DFT results

Calculations on triclinic C$_{13}$H$_{13}$ClN$_{4}$O$_{6}$ [P$\bar{1}$] with r²SCAN+rVV10 yield an electron density of states mass of 9.4 m_e, an effective density of conduction states at 300 K of 7.3e+20 per cm³, a distance to the next conduction band of 0.00 eV, a hole mass of 9.7 m_e, a hole density of states mass of 10 m_e and an effective density of valence states at 300 K of 8.4e+20 per cm³.

Calculations on tetragonal Rb$_{3}$Mg$_{2}$Cl$_{7}$ [I4/mmm] with r²SCAN+rVV10 yield an electron density of states mass of 0.43 m_e, an effective density of conduction states at 300 K of 7.1e+18 per cm³, a distance to the next conduction band of 0.51 eV, a hole mass of 5.2 m_e, a hole density of states mass of 8.9 m_e and an effective density of valence states at 300 K of 6.7e+20 per cm³.

Calculations on AlPO4-31 [R-3] with r2SCAN meta-GGA yield an electron density of states mass of 0.61 m_e, an effective density of conduction states at 300 K of 1.2e+19 per cm³, a distance to the next conduction band of 1.23 eV, a hole mass of 18 m_e, a hole density of states mass of 14 m_e and an effective density of valence states at 300 K of 1.3e+21 per cm³.

With r2SCAN meta-GGA, we obtain for monoclinic Ca$_{7}$CuPt$_{2}$O$_{12}$ [C2] an electron density of states mass of 7.1 m_e, an effective density of conduction states at 300 K of 4.8e+20 per cm³, a distance to the next conduction band of its spin of 1.49 eV, a distance to the conduction bottom of the other spin of 1.54 eV, a hole mass of 3.8 m_e and a hole density of states mass of 4.2 m_e.

With r²SCAN+U, we obtain for monoclinic Ca$_{3}$Mo$_{2}$O$_{7}$ [Cc] an electron density of states mass of 9.8 m_e, an effective density of conduction states at 300 K of 7.7e+20 per cm³, a distance to the next conduction band of its spin of 0.02 eV, a hole mass of 3.9 m_e, a hole density of states mass of 5.1 m_e and an effective density of valence states at 300 K of 2.9e+20 per cm³.

With r2SCAN meta-GGA, we obtain for hexagonal Na$_{5}$AuP$_{2}$ [P6$_{3}$/mmc] an electron density of states mass of 0.99 m_e, an effective density of conduction states at 300 K of 2.5e+19 per cm³, a distance to the next conduction band of 0.29 eV, a hole mass of 1.8 m_e, a hole density of states mass of 3.3 m_e and an effective density of valence states at 300 K of 1.5e+20 per cm³.

Calculations on orthorhombic Na$_{2}$Hg$_{3}$S$_{4}$ [Pbca] with r2SCAN meta-GGA yield an electron density of states mass of 0.51 m_e, an effective density of conduction states at 300 K of 9.1e+18 per cm³, a distance to the next conduction band of 0.43 eV, a hole mass of 1.4 m_e, a hole density of states mass of 3.4 m_e and an effective density of valence states at 300 K of 1.6e+20 per cm³.

Calculations on rhombohedral UTl2RbBr6 [#146] with r²SCAN+U yield an electron density of states mass of 5.1 m_e, an effective density of conduction states at 300 K of 2.9e+20 per cm³, a distance to the next conduction band of its spin of 0.03 eV, a distance to the conduction bottom of the other spin of 0.12 eV, a hole density of states mass of 17 m_e and an effective density of valence states at 300 K of 1.8e+21 per cm³.

With r²SCAN+U, we obtain for NaCo2FeF8 [Cmmm] an electron density of states mass of 25 m_e, an effective density of conduction states at 300 K of 3.1e+21 per cm³, a distance to the next conduction band of its spin of 0.00 eV, a hole mass of 42 m_e, a hole density of states mass of 22 m_e and an effective density of valence states at 300 K of 2.5e+21 per cm³.

Calculations on rhombohedral CoThF$_{6}$ [R$\bar{3}$] with r²SCAN+U yield an electron density of states mass of 41 m_e, an effective density of conduction states at 300 K of 6.7e+21 per cm³, a distance to the next conduction band of its spin of 0.94 eV, a distance to the conduction bottom of the other spin of 0.96 eV, a hole mass of 34 m_e and a hole density of states mass of 22 m_e.

Calculations on cubic LiSbF$_{4}$ (lithium tetrafluoroantimonate) [P2$_{1}$3] with r2SCAN meta-GGA yield an electron density of states mass of 9.1 m_e, an effective density of conduction states at 300 K of 6.9e+20 per cm³, a distance to the next conduction band of 0.00 eV, a hole mass of 10 m_e, a hole density of states mass of 23 m_e and an effective density of valence states at 300 K of 2.7e+21 per cm³.

With r²SCAN+U, we obtain for monoclinic Li$_{3}$NiCoMnO$_{6}$ [C2] an electron density of states mass of 7.6 m_e, an effective density of conduction states at 300 K of 5.3e+20 per cm³, a distance to the next conduction band of its spin of 0.08 eV, a hole mass of 3.9 m_e, a hole density of states mass of 4.7 m_e and an effective density of valence states at 300 K of 2.5e+20 per cm³.

Calculations on orthorhombic Ca$_{3}$In$_{2}$P$_{4}$ [Pnnm] with r2SCAN meta-GGA yield an electron density of states mass of 0.78 m_e, an effective density of conduction states at 300 K of 1.7e+19 per cm³, a distance to the next conduction band of 0.00 eV, a hole mass of 0.37 m_e, a hole density of states mass of 0.45 m_e and an effective density of valence states at 300 K of 7.6e+18 per cm³.

Calculations on Na2Sc2TiS6 [C2/m] with r2SCAN meta-GGA yield an electron density of states mass of 3.3 m_e, an effective density of conduction states at 300 K of 1.5e+20 per cm³, a distance to the next conduction band of 0.06 eV, a hole mass of 0.61 m_e, a hole density of states mass of 1.4 m_e and an effective density of valence states at 300 K of 4e+19 per cm³.

Calculations on hexagonal HoZn$_{3}$P$_{3}$ [P6$_{3}$/mmc] with r2SCAN meta-GGA yield an electron density of states mass of 2.0 m_e, an effective density of conduction states at 300 K of 7.3e+19 per cm³, a distance to the next conduction band of 0.00 eV, a hole mass of 0.43 m_e, a hole density of states mass of 0.72 m_e and an effective density of valence states at 300 K of 1.5e+19 per cm³.

Calculations on orthorhombic AgCuZrS$_{3}$ [Cmcm] with r2SCAN meta-GGA yield an electron density of states mass of 1.8 m_e, an effective density of conduction states at 300 K of 5.9e+19 per cm³, a distance to the next conduction band of 0.00 eV, a hole mass of 0.73 m_e, a hole density of states mass of 2.1 m_e and an effective density of valence states at 300 K of 7.7e+19 per cm³.